Computed values

crystal & space group & method & remark & harmonic average of the effective mass of holes over crystal directions [mₑ] \\
\hline
NaIn$_3$P$_2$Se$_2$ & P-4m2 & r2SCAN meta-GGA & - & 0.411 \\
Sn$_2$PtSe$_6$ (tin platinum selenide) & P-31m & r2SCAN+rVV10 & - & 0.377 \\
ordered ZnSe$_{0.5}$Te$_{0.5}$ & I-42d & r2SCAN meta-GGA & - & 0.298 \\
SrZnGeS4 & I-4 & r2SCAN meta-GGA & - & 1.483 \\
Hf2Ti2Se5S3 & P1 & r2SCAN+rVV10 & doubtful: the gap is so narrow that the bands may be inverted & 0.234 \\
RbAgS & P4/nmm & r2SCAN meta-GGA & doubtful & 0.978 \\
Rb2CuAuC4 & Pmmm & DFT (PBEsol) & doubtful & 0.974 \\
NaLa2TaS2O4 & P1 & r2SCAN meta-GGA & doubtful & 0.963 \\